Simulation summary

| crystal | case | theory | remark | result |
|---|---|---|---|---|
| HfO$_{2}$, tetragonal, S.G. P42/nmc, cation sites 6.25% Y and 6.25% Ta | polar-phase (001) in-plane lattice, ε$_{∥}$ = -2%, this phase in its lowest-energy epitaxial orientation, single quasirandom Hf$_{28}$Y$_{2}$Ta$_{2}$O$_{64}$ supercell | r2SCAN+rVV10 | the tetragonal cell is distorted, and is tetragonal only on average | average effective coordination number of Y 7.6; average first-shell bond length of Y 2.293 Å; average effective coordination number of Hf 6.4; average first-shell bond length of Hf 2.116 Å; average effective coordination number of Ta 4.8; average first-shell bond length of Ta 1.936 Å |
| monoclinic P21/c Hf$_{0.5}$Zr$_{0.5}$O$_{2}$ with 6.25% cation-site Y doping and 1.56% of O sites vacant for charge compensation | polar-phase (001) in-plane lattice, ε$_{∥}$ = -2%, this phase in its lowest-energy epitaxial orientation, single quasirandom Hf$_{15}$Zr$_{15}$Y$_{2}$O$_{63}$ supercell | r2SCAN+rVV10 | - | average effective coordination number of Y 6.7; average first-shell bond length of Y 2.243 Å; average effective coordination number of Hf 6.5; average first-shell bond length of Hf 2.104 Å; average effective coordination number of Zr 6.5; average first-shell bond length of Zr 2.118 Å |
| monoclinic P21/c HfO$_{2}$ with 6.25% cation-site Y doping and 1.56% of O sites vacant for charge compensation | 0 GPa, Hf$_{30}$Y$_{2}$O$_{63}$ quasirandom supercell, single configuration | r2SCAN+rVV10 | - | average effective coordination number of Y 6.3; average first-shell bond length of Y 2.234 Å; average effective coordination number of Hf 6.7; average first-shell bond length of Hf 2.125 Å; average effective coordination number of O 3.4; average first-shell bond length of O 2.130 Å |
| antipolar Pbca ZrO$_{2}$ co-doped with 6.25% Y and 3.12% Ce on the cation sublattice and charge-compensated by 1.56% vacancies on the O sublattice | 0 GPa, Zr$_{29}$Y$_{2}$CeO$_{63}$ quasirandom supercell, single configuration | r2SCAN+rVV10 | - | average effective coordination number of Y 6.7; average first-shell bond length of Y 2.280 Å; average effective coordination number of Zr 6.7; average first-shell bond length of Zr 2.146 Å; average effective coordination number of Ce 6.8; average first-shell bond length of Ce 2.285 Å |
| antipolar Pbca phase of HfO$_{2}$ with Y and Ta substituted on 3.12% and 3.12% of the cation sites, respectively | 0 GPa, Hf$_{30}$YTaO$_{64}$ quasirandom supercell, single configuration | r2SCAN+rVV10 | - | average effective coordination number of Y 6.9; average first-shell bond length of Y 2.259 Å; average effective coordination number of Hf 6.8; average first-shell bond length of Hf 2.134 Å; average effective coordination number of Ta 6.7; average first-shell bond length of Ta 2.050 Å |
| Hf$_{0.5}$Zr$_{0.5}$O$_{2}$, tetragonal, S.G. P42/nmc, cation sites 6.25% Y and 6.25% Ta | polar-phase (001) in-plane lattice, ε$_{∥}$ = 0%, this phase in its lowest-energy epitaxial orientation, single quasirandom Hf$_{14}$Zr$_{14}$Y$_{2}$Ta$_{2}$O$_{64}$ supercell | r2SCAN+rVV10 | - | average effective coordination number of Y 7.6; average first-shell bond length of Y 2.306 Å; average effective coordination number of Hf 6.3; average first-shell bond length of Hf 2.125 Å; average effective coordination number of Zr 6.6; average first-shell bond length of Zr 2.149 Å |
| monoclinic (P21/c) ZrO2 with Y on 12.5% of the cation sites and Mo on 6.25% of the cation sites | stress-free, one quasi-random Zr26Y4Mo2O64 cell | r2SCAN+rVV10 | - | average effective coordination number of Y 6.8; average first-shell bond length of Y 2.257 Å; average effective coordination number of Zr 6.6; average first-shell bond length of Zr 2.142 Å; average effective coordination number of Mo 5.9; average first-shell bond length of Mo 1.954 Å |
| Y-substituted polar orthorhombic ZrO$_{2}$ with Y on 6.25% of cation sites and 1.56% of the O sites vacant to compensate it | (111) film, +1% epitaxial strain, one Zr$_{30}$Y$_{2}$O$_{63}$ SQS supercell | r2SCAN+rVV10 | - | average effective coordination number of Y 6.4; average first-shell bond length of Y 2.269 Å; average effective coordination number of Zr 6.6; average first-shell bond length of Zr 2.149 Å; average effective coordination number of O 3.4; average first-shell bond length of O 2.153 Å |
| P42/nmc tetragonal ZrO$_{2}$, Y on 18.8% of cation sites, compensating O vacancies on 4.69% of O sites | 0 GPa, Zr$_{26}$Y$_{6}$O$_{61}$ quasirandom supercell, single configuration | r2SCAN+rVV10 | nearer to cubic than to tetragonal | average effective coordination number of Y 7.8; average first-shell bond length of Y 2.321 Å; average effective coordination number of Zr 6.8; average first-shell bond length of Zr 2.157 Å; average effective coordination number of O 3.6; average first-shell bond length of O 2.182 Å |
| P42/nmc tetragonal Hf$_{0.5}$Zr$_{0.5}$O$_{2}$, Y on 12.5% of cation sites, compensating O vacancies on 3.12% of O sites | polar-phase (111) in-plane lattice, ε$_{∥}$ = 0%, this phase in its lowest-energy epitaxial orientation, single quasirandom Hf$_{14}$Zr$_{14}$Y$_{4}$O$_{62}$ supercell | r2SCAN+rVV10 | the tetragonal cell is distorted, and is tetragonal only on average | average effective coordination number of Y 7.6; average first-shell bond length of Y 2.323 Å; average effective coordination number of Hf 6.6; average first-shell bond length of Hf 2.130 Å; average effective coordination number of Zr 6.9; average first-shell bond length of Zr 2.162 Å |
| perovskite-type CaTiO$_{3}$ in which yttrium replaces 1 of the calcium atoms and aluminum replaces 1 of the titanium atoms in 8 formula units | P1, one SQS, σ$_{ij}$ = 0 | r2SCAN+rVV10 | not checked against measurements | effective CN of Y atoms 7.7; largest Y displacement magnitude u$_{max}$ from ideal positions 0.36 Å; average bond length d$_{av}$ of Ti 1.950 Å; length of the shortest bond to any titanium atom 1.903 Å; effective CN of Ti atoms 6; largest Ti displacement magnitude u$_{max}$ from ideal positions 0.05 Å |
| polar orthorhombic (Pca21) HfO2 with Y on 6.25% of the cation sites and compensating vacancies on 1.56% of the O sites | (111) film at +1% biaxial strain, one quasi-random Hf30Y2O63 cell | r2SCAN+rVV10 | - | average effective coordination number of Y 6.3; average first-shell bond length of Y 2.263 Å; average effective coordination number of Hf 6.6; average first-shell bond length of Hf 2.135 Å; average effective coordination number of O 3.4; average first-shell bond length of O 2.139 Å |